Calculated properties

HSE06 on r2SCAN geometries gives a Zn atom (bonded to 4 O; 2.49 Å from the defect) at interstitial H (charge -1; as a hydroxyl; nearest metals Zn at 2.5 Å, Ga at 2.7 Å, In at 2.9 Å, Ga at 3.3 Å and Ga at 3.6 Å) in amorphous InGaZnO4 of low density (5.24 g/cm³) (remark: such values missed their lab check; a learned potential made the glass; metals trap two of the electrons, and in HSE06 such forms are almost never as stable as charge +1; includes a lasting rearrangement of the glass) a ⁶⁷Zn quadrupole coupling constant (C_Q) of 24.4 MHz.

r2SCAN meta-GGA gives a Zn atom (bonded to 5 O at 1.95 to 2.30 Å) in amorphous multicomponent oxide with In, Ga and Zn cations in a mole ratio of 5:1:6 (sample 2, generated by quenching, no defect introduced) (remark: such values missed their lab check; a learned potential made the glass) a ⁶⁷Zn quadrupole coupling constant (C_Q) of -14.6 MHz and an EFG asymmetry parameter η of 0.54.

r2SCAN with semicore states predicts that a Zn atom (bonded to 5 O at 2.00 to 2.33 Å) in amorphous multicomponent oxide with In, Ga and Zn cations in a mole ratio of 2:1:2 (sample 4, generated by quenching, no defect introduced) (remark: such values missed their lab check; a learned potential made the glass) has a ⁶⁷Zn quadrupole coupling constant (C_Q) of -19.9 MHz.

r2SCAN meta-GGA predicts that a Zn atom (bonded to 4 O; to 5 O without the defect; 2.44 Å from the defect) at interstitial H (charge -1; as a hydroxyl; nearest metals Zn at 2.3 Å, Zn at 2.4 Å, Ga at 2.4 Å, Zn at 2.7 Å and Zn at 2.9 Å) in amorphous multicomponent oxide with In, Ga and Zn cations in a mole ratio of 1:3:6 (remark: such values missed their lab check; a learned potential made the glass; metals trap two of the electrons, and in HSE06 such forms are almost never as stable as charge +1) has a ⁶⁷Zn quadrupole coupling constant (C_Q) of -21.0 MHz and an EFG asymmetry parameter η of 0.77.

r2SCAN meta-GGA gives a Zn atom (bonded to 4 O at 1.91 to 2.01 Å) in amorphous In-Ga-Zn oxide (In:Ga:Zn = 1:1:4) (defect-free, quenched sample 2) (remark: such values missed their lab check; a learned potential made the glass) a ⁶⁷Zn quadrupole coupling constant (C_Q) of 16.2 MHz and an EFG asymmetry parameter η of 0.49.

HSE06 on r2SCAN geometries predicts that a Zn atom (bonded to 4 O at 1.88 to 2.02 Å) in amorphous multicomponent oxide with In, Ga and Zn cations in a mole ratio of 3:1:2 (sample 5, generated by quenching, no defect introduced) (remark: such values missed their lab check; a learned potential made the glass; the sign means little, as η is near 1) has a ⁶⁷Zn quadrupole coupling constant (C_Q) of 16.4 MHz.

LAK on r2SCAN geometries predicts that a Zn atom (bonded to 4 O; 2.39 Å from the defect) at interstitial H (charge +1; as a hydroxyl; nearest metals Zn at 2.4 Å, Zn at 2.4 Å, Zn at 2.5 Å, Zn at 2.9 Å and Zn at 2.9 Å) in a-InZnO (In:Zn = 1:3) (remark: such values missed their lab check; a learned potential made the glass) has a ⁶⁷Zn quadrupole coupling constant (C_Q) of -19.6 MHz.

LAK on r2SCAN geometries predicts that a Zn atom (bonded to 4 O; 2.52 Å from the defect) at interstitial H (charge +1; as a hydroxyl; nearest metals Zn at 2.5 Å, Zn at 2.5 Å, Zn at 2.5 Å, Zn at 2.6 Å and Zn at 2.7 Å) in a-InZnO (In:Zn = 1:5) (remark: such values missed their lab check; a learned potential made the glass) has a ⁶⁷Zn quadrupole coupling constant (C_Q) of 11.0 MHz.

LAK on r2SCAN geometries predicts that a Zn atom (bonded to 4 O; 3.41 Å from the defect) at an O vacancy holding one H (charge +1; as H on metal; the missing O was bonded to 1 In, 2 Ga and 1 Zn; nearest metals Zn at 1.9 Å, In at 2.0 Å, Ga at 2.4 Å, Ga at 2.9 Å and Ga at 3.2 Å) in amorphous In-Ga-Zn oxide (In:Ga:Zn = 1:2:1) (remark: such values missed their lab check; a learned potential made the glass; includes a lasting rearrangement of the glass; the sign means little, as η is near 1) has a ⁶⁷Zn quadrupole coupling constant (C_Q) of 16.1 MHz.

r2SCAN meta-GGA predicts that a Zn atom (neighbours O at 1.92, 1.94 and 1.96 Å; H at 1.70 Å; nearest metal Ga at 2.95 Å; 1.7 Å from the defect) at an O vacancy holding one H (charge -1; as H on metal; the missing O was bonded to 2 In and 1 Zn; nearest metals In at 1.7 Å, In at 2.1 Å, Zn at 2.1 Å, In at 3.4 Å and In at 3.5 Å) in amorphous multicomponent oxide with In, Ga and Zn cations in a mole ratio of 4:2:3 (remark: such values missed their lab check; a learned potential made the glass; metals trap two of the electrons, and in HSE06 such forms are almost never as stable as charge +1) has a ⁶⁷Zn quadrupole coupling constant (C_Q) of 24.6 MHz and an EFG asymmetry parameter η of 0.68.

HSE06 on r2SCAN geometries gives a Zn atom (bonded to 5 O; to 6 O without the defect; 2.04 Å from the defect) at an O vacancy (charge 0; the missing O was bonded to 1 Ga and 3 Zn; nearest metals Zn at 1.4 Å, Ga at 1.6 Å, Zn at 2.0 Å, Zn at 2.0 Å and Ga at 3.1 Å) in amorphous multicomponent oxide with In, Ga and Zn cations in a mole ratio of 1:3:2 (remark: such values missed their lab check; a learned potential made the glass; the sign means little, as η is near 1) a ⁶⁷Zn quadrupole coupling constant (C_Q) of -12.7 MHz.

r2SCAN with semicore states predicts that a Zn atom (bonded to 5 O at 1.98 to 2.30 Å) in amorphous multicomponent oxide with In, Ga and Zn cations in a mole ratio of 5:1:3 (sample 1, generated by quenching, no defect introduced) (remark: such values missed their lab check; a learned potential made the glass) has a ⁶⁷Zn quadrupole coupling constant (C_Q) of 18.3 MHz.

r2SCAN meta-GGA predicts that a Zn atom (bonded to 3 O; to 4 O without the defect; 2.50 Å from the defect) at an O vacancy holding one H (charge +1; as H on metal; the missing O was bonded to 1 Ga and 2 Zn; nearest metals Ga at 1.8 Å, Zn at 2.0 Å, Zn at 2.5 Å, Zn at 3.5 Å and Zn at 3.7 Å) in amorphous multicomponent oxide with In, Ga and Zn cations in a mole ratio of 1:1:2 (remark: such values missed their lab check; a learned potential made the glass) has a ⁶⁷Zn quadrupole coupling constant (C_Q) of 47.1 MHz and an EFG asymmetry parameter η of 0.63.

r2SCAN meta-GGA predicts that a Zn atom (bonded to 4 O; 3.15 Å from the defect) at an O vacancy (charge 0; the missing O was bonded to 4 In; nearest metals In at 1.9 Å, In at 2.2 Å, In at 2.6 Å, In at 2.7 Å and Zn at 3.2 Å) in amorphous In-Ga-Zn oxide (In:Ga:Zn = 2:1:1) (remark: such values missed their lab check; a learned potential made the glass; the sign means little, as η is near 1) has a ⁶⁷Zn quadrupole coupling constant (C_Q) of 27.2 MHz and an EFG asymmetry parameter η of 0.93.

LAK on r2SCAN geometries gives a Zn atom (bonded to 5 O; to 4 O without the defect; 2.55 Å from the defect) at interstitial H (charge -1; as a hydroxyl; nearest metals Zn at 2.2 Å, Ga at 2.3 Å, Zn at 2.5 Å, Zn at 2.6 Å and Zn at 2.7 Å) in a-GaZnO (Ga:Zn = 1:5) (remark: such values missed their lab check; a learned potential made the glass; metals trap two of the electrons, and in HSE06 such forms are almost never as stable as charge +1; includes a lasting rearrangement of the glass) a ⁶⁷Zn quadrupole coupling constant (C_Q) of 23.3 MHz.

r2SCAN meta-GGA predicts that a Zn atom (bonded to 4 O; 2.68 Å from the defect) at interstitial H (charge +1; as a hydroxyl; nearest metals In at 2.6 Å, Zn at 2.7 Å, In at 2.7 Å, Ga at 2.7 Å and In at 2.8 Å) in amorphous In-Ga-Zn oxide (In:Ga:Zn = 3:1:1) (remark: such values missed their lab check; a learned potential made the glass) has a ⁶⁷Zn quadrupole coupling constant (C_Q) of -14.4 MHz and an EFG asymmetry parameter η of 0.72.